Computed values

Formula	Symmetry	Case	Functional	Remark	Result
single As vacancy near where Al2O3 meets the Ga-terminated (001) face of GaAs	-	d = 4.7 Å from interface 1 on the GaAs side, upper GaAs (001) face with cation termination contacting Al2O3, 4×Ga coordination	HSE	one site in one model; this method missed its lab check	Fermi contact coupling of 69Ga at the atom carrying the most spin, charge state +2 829.8 MHz
GaAs (F-43m) with P on 1.56% of the As sites (3.4×10²⁰ cm⁻³)	-	periodic array of neutral dopants, at the undoped r2SCAN lattice, no spin-orbit coupling	TASK on r2SCAN geometries	not checked against measurements	CB velocity ratio (doped/undoped, corrected for zone folding, at the EF expected for 1 e⁻ per dopant) 1; fraction of spectral weight remaining in the unfolded conduction band at the one-electron-per-dopant filling level 100 %; P character of the CB (at EF for 1 e⁻ per dopant) 0.9 %; percentage contribution of the replaced atom to the undoped conduction band, at the level it would fill to if each dopant gave one electron 0.6 %
the reactant complex of the gas-phase protolysis NbI5 + HN(CH3)2 → Nb(N(CH3)2)I4 + HI	-	singlet	ωB97X-D3(BJ)	-	entropy relative to the separated reactants at 298 K and 1 bar -182.8 J/(mol K); sum of Hirshfeld atomic charges Σq over the fragment from reactant 1 -0.14 e
gold (Au)	Fm-3m, cubic	Pt replacing Au at the coherent twin interface with (111) twin plane	r2SCAN (VASP)	-	relaxation volume Ω_rel in the bulk-like region distant from the fault -2.9 Å^3
amorphous In-Ga oxide (In:Ga = 1:5)	-	O atom (bonded to 3 Ga; 3.01 Å from the defect) at an O vacancy holding one H (charge +1; as H on metal; the missing O was bonded to 3 Ga; nearest metals Ga at 1.9 Å, Ga at 2.1 Å, Ga at 2.4 Å, Ga at 3.4 Å and Ga at 3.6 Å)	HSE06 on r2SCAN geometries	such values missed their lab check; a learned potential made the glass; includes a lasting rearrangement of the glass	nuclear quadrupole coupling constant C_Q of ¹⁷O 3.20 MHz
monoclinic hafnium oxide	P21/c, monoclinic	W-C pair (W_Hf–C_O), charge +1, spin 1/2, on the O site with 4 Hf at a mean 2.20 Å, about C1 symmetry, nucleus: O with 3 Hf at 2.15 to 2.27 Å, 1 W at 2.20 Å, 1 C at 2.44 Å and 1 O at 2.44 Å, 2.44 Å from the atom with the most spin	r2SCAN on HSE06 geometries	this charge is never the stable one	oxygen-17 quadrupole coupling constant (QCC) -2.75 MHz; integrated spin magnetization in the atom's Voronoi volume 0.094 electrons
reaction H2O2 + Al(NH2)2(NH3)(NHAl(NH2)2(NH3)) → Al(NH2)2(NH3)(OOH) + Al(NH2)3(NH3) in aqueous solution	-	1 M undissociated species in pure water, implicit solvent only	DLPNO-CCSD(T)/CBS//B3LYP-D4 plus ωB97M-V/SMD solvation	checked against only a few measurements	ΔrG(25 °C) -49.4 kJ/mol
Hf-doped Σ3 (112)[1-10] symmetric tilt grain boundary of fcc Cu	-	most stable site, solute coverage of 1 atom per 0.63 nm²	r²SCAN	-	distance from the Hf solute to the nearest Cu atom 2.57 angstrom; Bader charge of the Hf solute 1.66 e; V_Voronoi of the Hf solute 14.2 Å^3
Si3H8/Si-covered δ-Ni2Si(100) (b < a < c, Ni-terminated, 13.4 Si/nm²)	-	surface cell area 1.05 nm²	rev-vdW-DF2	-	max. Si-H bond length (adsorbate) 1.50 angstrom; Si–Si bond length in the adsorbate 2.35 angstrom
Si2H6* on O-precovered Ru(10-15), 8.9 O nm⁻²	-	surface cell area 1.35 nm²	rev-vdW-DF2	this method missed its lab check on clean surfaces; it may split as it lands; the search may have missed a lower arrangement of the layer	adsorption energy (negative values indicate binding) -1.15 eV
pristine GaAs(110)	-	surface Ga atom (bonded to 3 As, and to N of the adsorbate; 0.4 Å below the adsorbate-free surface's top heavy atom) beside the adsorbed product of the step N2H4 → NHNH2* + H* (N2H4 dissociates at a bond to H), adsorbed at a surface density of 0.74 × 10¹⁴ per cm²	PBEsol ΔSCF on r2SCAN+rVV10 geometries	its lab check passed, but had no case like this; its calibration, in a metal, may not carry over; the product may have lower forms	Ga 2p3/2 binding energy (referenced to the vacuum level of the adsorbate-free surface, calibrated to one measured line) 1121.96 eV
C-type scandium oxide	-	Al substitutional on Sc, 6-fold O-coordinated Sc site, mean distance 2.12 Å, total magnetic moment 1 μB for q = +1 and 0 μB for q = 0, metastable configuration for q = +1	HISS + one-dimensional multiphonon theory with HSE06 coupling	from an extrapolated curve; near or past the s-wave limit, so it only shows fast capture; such values missed their lab check badly, and real capture can be far faster	direct MPE hole capture cross section at 300 K (initial charge 0) 3.4e-15 cm²
Hf	P63/mmc	V migration by the vacancy mechanism, on Hf's site, paired with a vacancy of Hf	r²SCAN	not checked against measurements	in-plane migration barrier, (001) plane 0.74 eV; upper bound on the 3D migration barrier 0.75 eV; highest transition-state energy among the impurity hops, referenced to the ground-state impurity–vacancy complex 0.74 eV; Eb(solute–vacancy), with Eb > 0 for attraction 0.06 eV
niobium trialuminide (NbAl3)	I4/mmm, tetragonal	one N atom captured by the Nb monovacancy	RPBE on rescaled r2SCAN geometries	not checked against measurements	log10 of the vacancy-to-host-atom ratio at which half of the nitrogen is trapped at 100 °C -17.6; log10 of the vacancy-to-host-atom ratio at which half of the nitrogen is trapped at 400 °C -10.1; log10 of the vacancy-to-host-atom ratio at which half of the nitrogen is trapped at 800 °C -6.6
clean TiN(100) slab	-	band of the N-Hf stretch of Hf bonded to three Cl and N (mixed with the Ti-N stretch of N bonded to Hf and five Ti; one mode per cell) at the reacting site after the step HfCl4 → HfCl3* + Cl*, cell area 1.2 nm²	r2SCAN+rVV10	the product may have lower forms	average length of the bonds undergoing the stretching vibration 2.032 angstrom; Cartesian interatomic force constant along the bond 12.9 eV/Å²; fraction of the band's vibrational character from the assigned motion 61 %
β-Ga2O3	C2/m	Mg on Ga's site next to Zn on Ga's site, charge 0, spin 1, on the Ga site with 4 O at a mean 1.84 Å and the Ga site with 6 O at a mean 2.00 Å, about C1 symmetry	PBEsol on HSE06 geometries	the ground state is unsure	net spin magnetization summed over all Ga sites -0.03 electrons; net spin magnetization summed over all Mg sites 0.00 electrons; net spin magnetization summed over all O sites 2.00 electrons; net spin magnetization summed over all Zn sites 0.03 electrons